Computed values

With PBEsol, we obtain for the (11-20) surface of NbVN2 (space group P3m1) (4.6 Å film) a mean nearest-neighbour (NN) spacing of 1.881 Å, a slab thickness d between the centres of the outermost atoms of 3.285 Å and a minimum atomic pair distance r$_{min}$ of 1.828 Å.